Calculated properties

We ran r2SCAN on S_Ni at the Σ5(210)[001] STGB in NiAl (CsCl structure) (1.36 at/nm² of solute) and found that its shortest sulfur-nickel distance is 2.14 Å, its shortest sulfur-aluminum distance is 2.36 Å, its Bader charge of the S solute is -1.48 e and its grain boundary expansion relative to the clean boundary, measured along the boundary normal is 0.08 Å.

We ran LAK with a full core hole on r²SCAN geometries on an O atom (neighbours In at 2.07 Å (which has 4 O), In at 2.11 Å (5 O), In at 2.16 Å (6 O); 2.58 Å from the defect) at an O vacancy (charge 0; the missing O was bonded to 3 In; nearest metals In at 1.7 Å, In at 2.1 Å, In at 2.3 Å, In at 3.3 Å and In at 4.0 Å) in a-In2O3 (convolved with a 1 eV broadening function, energies calibrated on the observed peak of ZnO) (remark: not checked against measurements; a learned potential made the glass; the structure isn't a minimum in HSE06; it may ionize in a larger cell) and found that its σ_peak (O K-edge absorption, 1st of 2 peaks) is 0.85 Mb and its O K-edge absorption cross section at the 2nd of 2 peaks is 0.83 Mb.

We ran optB88-vdW//rev-vdW-DF2 on the reaction Ru(tmm)* → Ru* + tmm* on Ru(10-11) (tmm: trimethylenemethane) (remark: this method puts whole depositions too far uphill) and found that its energy change of the surface reaction, each species adsorbed on its own is -0.09 eV.

When the complex formed by a phosphorus dopant on a silicon site and a boron dopant on a silicon site in β-silicon nitride (charge 0, C1 symmetry, local vibrational mode: the 5th highest of 6, in a phonon gap) is calculated with r2SCAN (remark: its lab check passed, but had no case like this; may lie within the host's longitudinal optical band), the harmonic vibrational frequency is 766 cm^-1 and the harmonic vibrational frequency with the defect's ¹¹B replaced by ¹⁰B is 776 cm^-1.

We ran RPBE on r²SCAN+rVV10 geometries on Zn adatom on freestanding h-BN monolayer with one B vacancy and 3 O substituents on its rim (remark: the same calculation in r2SCAN+rVV10 missed its lab check) and found that its E_b at the lowest-energy site, relative to the free atom (positive = bound) is -0.15 eV, its E_TS (through-sheet penetration, free atom = 0) is 5.55 eV, its energy of the lowest-energy site referenced to the adatom on the pristine sheet is 0.06 eV and its transition-state energy of through-layer migration, adatom on the pristine layer as reference is 5.45 eV.

We ran HISS on the •Ga≡N3 defect near the HfO2/GaN(0001) interface (0.7 Å into the GaN from its (0001) gallium-face interface with HfO2 (interface 1)) (remark: one site in one model; the same calculation in HSE06 failed its lab check on Si and SiC) and found that its defect effective U parameter centered on charge state 0 is 0.50 eV.

When the reaction N-H* + MoO2(acac)2 → N-MoO2(acac)* + Hacac (MoO2(acac)2 = bis(acetylacetonato)dioxomolybdenum) on AlN(0001) with a mixed 3:1 NH2:NH3 termination, one group on every top Al atom (surface cell area 1.00 nm²) is calculated with r²SCAN+rVV10 (remark: this method missed its lab check on barriers; a higher saddle may lie on the way; an unconfirmed saddle; the polar slab has an unscreened field), the saddle-point energy relative to the isolated reactants is 0.90 eV.

We ran RPBE//rev-vdW-DF2 on the decomposition of surface-bound CH3N(CH)CH2 to surface-bound CH3N(CH)CH and hydrogen adatom on Ni(111) and found that its intrinsic activation energy of the surface step, from the adsorbed reactant is 0.59 eV.

When PtCaSi (space group P2_13) (geometry optimized at the r²SCAN level) is calculated with r²SCAN with spin–orbit coupling + Boltzmann transport with a constant relaxation time (remark: the same calculation in r2SCAN missed its lab check on Hall coefficients for a constant mean free path), the initial slope dρ_H/dB of the ordinary Hall resistivity at 295 K (negative if electron-like) is 10.3 ×10⁻¹⁰ m³/C.

We ran detailed balance with unit sticking on r²SCAN+rVV10//rev-vdW-DF2 on AlH2(iPr-amd) adsorbed on Al-terminated θ-CuAl2(001) (iPr-amd: N,N'-diisopropylacetamidinate) (remark: the same calculation in rev-vdW-DF2 missed its lab check on binding energies) and found that its log10 k_des(200 °C) in s⁻¹ is -1.7, its log10 k_des(300 °C) in s⁻¹ is 2.4 and its log10 k_des(400 °C) in s⁻¹ is 5.2.

We ran optB88-vdW//rev-vdW-DF2 on the fragmentation of adsorbed SiFN(CH3)2 into N(CH3)2 and SiF adspecies on Si-terminated t-MoSi2(112) (remark: the same calculation in rev-vdW-DF2 missed its lab check; the surface itself rearranges) and found that its intrinsic activation energy of the surface step, from the adsorbed reactant is 0.24 eV.

When the Σ9 (221)[1-10] symmetric tilt grain boundary in bcc Ta is calculated with r2SCAN (remark: this method missed its lab check), the excess energy of the grain boundary per unit area is 1.327 J/m² and the V_exc per unit area is 0.14 Å.

When the reaction MoCp(CO)2(NO)* → MoCp(CO)2* + NO* on Mo(321) is calculated with harmonic transition-state theory on rev-vdW-DF2 (remark: this method missed its lab check on barriers; it probably has a faster way to split; only an estimate, as no saddle converged), the log10(k_1/s⁻¹), forward step, T = 200 °C is 8.1, the log10(k_1/s⁻¹), forward step, T = 300 °C is 9.2, the log10(k_1/s⁻¹), forward step, T = 400 °C is 9.9, the log10 of the backward rate constant in site⁻¹ s⁻¹ at 300 °C and unit coverages is 6.7 and the log10 of the reactive sticking coefficient at 300 °C is 0.0.

When the gas-phase dissociation iPr → C3H6 + H (parent molecule: isopropyl radical) is calculated with CCSD(T)//ωB97X-D3(BJ) (remark: not checked against measurements), the bond dissociation energy (BDE) at 0 K is 1.50 eV.

When single Al atom on free-standing monolayer 1H-MoS2 with a V_MoS6 vacancy complex (one Mo and its six S neighbours missing) is calculated with HSE06+rVV10 on r²SCAN+rVV10 geometries (remark: the same calculation in r2SCAN+rVV10 missed its lab check; the empty opening is metastable), the E_b at the lowest-energy site, relative to the free atom (positive = bound) is 6.98 eV and the energy of the lowest-energy site referenced to the adatom on the pristine sheet is -5.30 eV.

When an O vacancy (charge 0; 0.5 Å into the amorphous Al2O3 from the interface; nearest its centre are Al at 1.6 Å, Hf at 1.8 Å and O at 2.2 Å) in a stack of amorphous HfO2/amorphous Al2O3 heterostructure is calculated with PBEsol on HSE06 geometries (remark: atoms' shifts narrowly missed their lab check; one small model of the interface), the defect-induced Al 2p BE shift in the initial-state approximation (one atom, 1.6 Å from the defect center) is -0.58 eV, the defect-induced Hf 4f BE shift in the initial-state approximation (one atom, 1.8 Å from the defect center) is -0.17 eV, the defect-induced O 1s BE shift in the initial-state approximation (one atom, 2.2 Å from the defect center) is 0.01 eV, the defect-induced Al 2p BE shift in the initial-state approximation (one atom, 2.4 Å from the defect center) is -0.42 eV, the initial-state ΔBE(O 1s) due to the defect (single atom, lower ΔBE of 2 site types 2.7 Å from defect center) is -0.11 eV and the defect-induced O 1s core-level binding energy shift (initial-state approximation, single atom at 2.7 Å from the defect centre, higher-valued of 2 groups there) is 0.18 eV.

We ran B2GP-PLYP-D3(BJ)//ωB97X-D3(BJ) on the gas-phase dissociative electron attachment e⁻ + AlFBr2 → AlFBr + Br⁻ (remark: not checked against measurements) and found that its 0 K thermochemical limit for the reaction is 0.95 eV.

When an O atom (bonded to 3 Ga at 1.86 to 1.96 Å) (the higher in coupling of 2 such) in a-Ga2O3 (pristine structure from quench run 3) is calculated with LAK on r²SCAN geometries (remark: such values missed their lab check; a learned potential made the glass), the nuclear quadrupole coupling constant C_Q of ¹⁷O is 5.21 MHz.

We ran PBEsol on aluminum–titanium divacancy in TiAl2 (space group Cmmm) (a < b setting) (remark: the same calculation in r2SCAN missed its lab check on diffusion in compounds) and found that its E_f,eff (300 °C, stoichiometric composition) is 3.04 eV.

We ran HSE06 ΔSCF on r²SCAN+rVV10 geometries on a Si atom (bonded to 4 F, and to O of the surface) of intact adsorbed SiF4 on OH-terminated amorphous Al2O3 (7.2 OH nm⁻²) (surface coverage 0.90 nm⁻²) (remark: its lab check passed, but had no case like this; one small patch, and a learned potential made the glass; the surface is metastable, as it has a lower form; a bond of the surface opens) and found that its Si 2p3/2 XPS binding energy referred to the vacuum level of the surface before adsorption and calibrated to a single measured peak is 109.63 eV.

When the gas-phase dissociative ionization e⁻ + BFBr → BBr⁺ + F + 2 e⁻ is calculated with r²SCAN-D4//ωB97X-D3(BJ) (remark: not checked against measurements), the 0 K thermochemical limit for the reaction is 15.16 eV.

We ran RPBE//r²SCAN+rVV10 on the etch step (*O)3SiF + H2O(g) + H2O(g) → (*O)2SiF(OH) + *OH + H2O(g) (H2O breaking the Si-O back bond, with a second H2O as the proton's relay) on α-cristobalite SiO2(101) with 4.9 single silanols per nm² (1.63 nm² cell) (remark: r2SCAN+rVV10 missed its lab check on barriers; a better way to the gas may need less) and found that its effective barrier (largest energy rise from an earlier to a later state along the pathway, including desorption) is 1.72 eV.

We ran r2SCAN on Rh (space group Fm-3m) (remark: not checked against measurements) and found that its bulk Sharvin conductance per unit area in the [1-21] direction at 300 K is 2.31 ×10¹⁵ S/m².

When polar o-Hf0.5Zr0.5O2 with 6.25% of the cations replaced by Gd and 1.56% of the O sites left vacant as compensation (film orientation (111), biaxial strain 0%, one Hf15Zr15Gd2O63 SQS, switching path: uniform, polar ↔ spacer layer swap) is calculated with r²SCAN+rVV10 (remark: not checked against measurements), the ferroelectric switching barrier is 48.5 meV per formula unit, the ΔE between final and initial polarization states, E_final − E_initial, with dopants kept on their original sites is 18.7 meV per formula unit, the spontaneous polarization P_s (half the switched charge along c) is 48.5 μC/cm² and the spontaneous polarisation normal to the film surface, P_s,⊥ is 28.2 μC/cm².

When a C atom (in C8H23N4Ti; bonded to 2 H and N, and to 3 W of the surface; one of 2 alike) of reacted Ti(NMe2)4 (split into C8H23N4Ti (on W) and H (on W)) on clean W(110) (surface coverage 0.88 nm⁻²) is calculated with PBEsol ΔSCF on r²SCAN+rVV10 geometries (remark: its lab check passed, but had no case like this; other products may be lower), the C 1s core-level binding energy (CLBE, Fermi-level reference, aligned to one measured peak) is 285.54 eV.

When a free pair of neutral antimony and gold atoms (collision: head-on, energy: CM frame, electronic state: lowest found) is calculated with scalar-relativistic PBE0 (remark: not checked against measurements), the distance of closest approach at 1 eV is 1.999 Å, the distance of closest approach at 3 eV is 1.913 Å, the distance of closest approach at 10 eV is 1.745 Å, the distance of closest approach at 30 eV is 1.536 Å, the distance of closest approach at 100 eV is 1.274 Å and the distance of closest approach at 300 eV is 1.022 Å.

We ran HSE06 on a Si dangling bond (backed by three Si) near the interface of HfSiO4 on Si(001) (0.7 Å into the Si from interface 1, the upper (001) face of Si against HfSiO4) (remark: one site in one model; this method missed its lab check) and found that its A_iso(29Si) of the atom with the highest spin population, q = 0 is -287.6 MHz.

We ran one-shot HSE06 on r²SCAN+rVV10 orbitals and geometries on a substrate-free ZrO2 film 8 cation layers thick, cut parallel to the (011) plane of the monoclinic P21/c crystal (1 H2O(ads) per side per cell, cell area 38 Å²) (remark: not checked against measurements; sensitive to the arrangement of H) and found that its change in ionization potential relative to the bare film (from the bulk VBM, averaged over both surfaces) is -0.13 eV.

We ran LAK ΔSCF on r²SCAN geometries on an In atom (neighbours O at 2.10, 2.11, 2.17, 2.18, 2.22 and 2.49 Å; nearest metal Ga at 2.99 Å) in amorphous In-Ga-Zn oxide (In:Ga:Zn = 2:3:1) (defect-free, quenched sample 1) (remark: not checked against measurements; a learned potential made the glass) and found that its In 3d XPS binding energy shift vs. the mean over In atoms in the defect-free film is 0.15 eV.

When the reaction AlCH3(g) + H* → AlH(CH3)* (insertion in a surface bond) at a surface C atom on H-terminated 4H-SiC(000-1) (0.98 nm² supercell) is calculated with rev-vdW-DF2//r²SCAN+rVV10 (remark: not checked against measurements), the adsorption energy before reaction (negative if bound) is -0.26 eV and the overall reaction energy, from the separated reactants to the product is -1.58 eV.

We ran PBE0-D3(BJ)//ωB97X-D3(BJ) on the gas-phase dissociative electron attachment e⁻ + MeSH → CH2SH⁻ + H (parent molecule: methanethiol) (remark: not checked against measurements) and found that its 0 K thermochemical limit for the reaction is 3.42 eV.

We ran r2SCAN on an In atom (bonded to 6 O; 2.59 Å from the defect) at interstitial H (charge -1; as a hydroxyl; nearest metals In at 2.6 Å, In at 2.6 Å, Zn at 2.7 Å, In at 2.8 Å and In at 2.8 Å) in In-Ga-Zn oxide (amorphous, 4:1:1 metal atomic ratio) (remark: such values missed their lab check, which had only other elements; a learned potential made the glass; metals trap two of the electrons, and in HSE06 such forms are almost never as stable as charge +1) and found that its C_Q (e²qQ/h) of ¹¹⁵In is 161 MHz and its electric field gradient asymmetry parameter is 0.48.